DFT results

| formula | symmetry | system | functional | enthalpy of formation [eV per atom] |
|---|---|---|---|---|
| TlScSiSeS3 | P212121 | - | r²SCAN | -1.19 |
| La5CuSb3 | P63/mcm | - | GGA-PBEsol | -0.91 |
| LuZrCo2Si2 | P21/m | - | GGA-PBEsol | -0.87 |
| MgSnBi2 | I-42d | - | r2SCAN+rVV10 | -0.03 |
| Gd16VSi7O40 | P1 | - | r²SCAN | -3.54 |
| La2Ni3Ge5 | Ibam | - | r²SCAN | -0.69 |
| MgP2 | P41212 | - | r²SCAN | -0.48 |
| copper gallium oxide | Pna21 | NM calculation | HSE06+D3 | -1.28 |
| MgVRuIr | F-43m | - | r²SCAN | -0.45 |
| ordered ZnGa2Se2.5S1.5 | P21 | - | r2SCAN+rVV10 | -0.80 |
| KNa3SiO4 | P-1 | - | r²SCAN | -2.27 |
| Sr6Si2O9Te | Fm-3m | - | HSE | -2.85 |
| GdIn17As6Se36 | P1 | - | r2SCAN+rVV10 | -0.56 |
| RbSc15O4 | P-6m2 | - | r²SCAN | -1.21 |
| Mg3Pd2Te7 | P-3m1 | - | r2SCAN+rVV10 | -0.57 |
| Hg2Mo3I5Br3 | P-1 | - | r2SCAN+rVV10 | -0.46 |